[r2SCAN] CuRu2Pr3 (Pnma, No. 62), spin-paired calculation: D_calc = 8.26 g/cm³, density of states at the Fermi energy = 0.466 per eV per atom
[r2SCAN] Ti2B2O7 (C2/c, No. 15), (011) facet: γ_surf = 0.62 J/m2
[r2SCAN] Cu4Ni15Co (Cmme, No. 67): largest atomic magnetic moment = 2.01 μB, μ_0M = 0.68 T, magnitude of the spin polarisation P at the Fermi energy = 69 %, energy advantage of parallel spin alignment over the best alternative arrangement = 10 meV per magnetic atom
[r2SCANh] In11CdHg5Cu12BS30 (P1, No. 1): magnetization M = 0.00 Bohr magnetons per atom
[r2SCAN] ErCs3As2 (Ia-3, No. 206): ΔE_f = -0.78 eV per atom
[HSE06] InCsO2 (I-42d, No. 122): calculated energy band gap = 3.42 eV
[r2SCAN] Mg3SnN (Pm-3m): magnetization M = 0.00 Bohr magnetons per atom
[r2SCAN] CuSrSi (P63/mmc, No. 194), slab: large (remark: +0.49 eV on another face): NH adsorption energy minus N2 adsorption energy with the r2SCAN meta-GGA functional = -0.25 eV
[r2SCAN+rVV10] Mg3SiSe (R-3m): bulk modulus B = 47 GPa
[r2SCAN+rVV10] orthorhombic LaBO3: calculated energy band gap = 5.32 eV
[PBEsol] CsLi2Au4 (P4/mmm), (001) surface: electron work function = 1.52 eV
[G0W0 with spin-orbit coupling] V3La2K3O12 (C2/c, No. 15): calculated energy band gap = 6.21 eV